{"formula": "H8 N4 Na1 Y1", "sg": "Cc", "xc": "DFT-r2SCAN", "energy offset between the first and second valence bands [eV]": 0.02}
{"formula": "BaSr8Ca4", "sg": "I4/m", "xc": "DFT-r2SCAN", "K_0 [GPa]": 14}